First-principles data

Hg2SeS in Cmmm by mBEEF -> mixing enthalpy with respect to P42/mnm HgS and P42/mnm HgSe 2.496 meV/atom